## orthorhombic Si2CSn(100) surface [Fmm2], 9.2-Å-thick slab
r²SCAN+SOC results
electron affinity: 4.19 eV

## Cd5Zn2S6Se [R3m], neutral Cd-on-Zn antisite (next to 4 S), 42-atom cell, from the pure elements
PET-OMAD-S (machine-learned potential) results
defect formation energy: 0.12 eV